First-principles data

Within DFT-r2SCAN, Ni2Rh2Zn in C2/m is found to have a permittivity at 633 nm (ε1) of -15 and a permittivity at 633 nm (ε2) of 32.

Within r2SCAN+rVV10, Ge4SeS3 in Pm is found to have a distance to the next valence band of 0.14 eV.

Within r2SCAN+rVV10, Ni3PtTe8 in C2/m is found to have an electrons per atom (filled shells, Ni 3d) of 8.8, a band centre from the Fermi level (filled shells, Ni 3d) of -2.54 eV, an electrons per atom (filled shells, Pt 5d) of 8.8, a band centre from the Fermi level (filled shells, Pt 5d) of -4.31 eV, an electrons per atom (filled shells, Te 5s) of 1.9 and a band centre from the Fermi level (filled shells, Te 5s) of -11.84 eV.

Within r2SCAN+rVV10, CsNdMgTe3 in Cmcm is found to have an electron mass (along a) of 0.27 m_e, an electron mass (along c) of 0.93 m_e and an electron mass (along b) of 1.5 m_e.

Within DFT-r2SCAN, Sr3Pd4Al4 in Immm is found to have a plasma frequency of 3.83 eV, a rms Fermi velocity of 5.75 ×10⁵ m/s, a resistivity times mean free path of 20.4 ×10⁻¹⁶ Ω m², a lowest plasma frequency of 3.13 eV, a highest plasma frequency of 4.35 eV and a resistivity times mean free path along best axis of 15.4 ×10⁻¹⁶ Ω m².

CaI2·2H2O in C2/m was studied in r2SCAN+rVV10, where its quadrupole coupling size (O) equals 9.45 MHz, its highest NQR line (O) equals 2.61 MHz, its field gradient Vzz (H) equals 3.89 ×10²¹ V/m², its field gradient's asymmetry (H) equals 0.14, its quadrupole coupling size (H) equals 0.269 MHz and its highest NQR line (H) equals 0.211 MHz.

Within r2SCAN+rVV10, BiNi2Te3 in R-3m is found to have a states at the Fermi level of 0.46 per eV per atom.

MgRh2Ir in Imm2 was studied in DFT-r2SCAN, where its interband ε2 (0.5 eV) equals 78, its interband ε2 (0.75 eV) equals 70, its interband ε2 (1 eV) equals 59, its interband ε2 (1.25 eV) equals 50, its interband ε2 (1.5 eV) equals 39 and its interband ε2 (2 eV) equals 33.